DFT results

the Bethe-Salpeter equation (on r²SCAN's bands) gives orthorhombic Ge(NH2)2 (Cmc21, no. 36) an energy of the first bright exciton relative to the lowest singlet exciton of 0.000 meV and an energy spacing from the lowest singlet exciton (S_1) to the first nondark one of 0.000 meV.